Simulation summary

[r2SCAN-D4//ωB97X-D3(BJ)] gaseous GaFCl, name: chlorofluorogallium (remark: not checked against measurements): vertical ionization energy = 9.92 eV, adiabatic ionization energy = 8.77 eV, EA_v = 2.31 eV, adiabatic EA = 2.87 eV, anion VDE = 3.38 eV
[B2GP-PLYP-D3(BJ)//ωB97X-D3(BJ)] gaseous In(SH)2, name: bis(sulfanyl)indium (remark: not checked against measurements): vertical ionization energy = 8.01 eV, adiabatic ionization energy = 7.15 eV, EA_v = 2.08 eV, adiabatic EA = 2.64 eV, anion VDE = 2.97 eV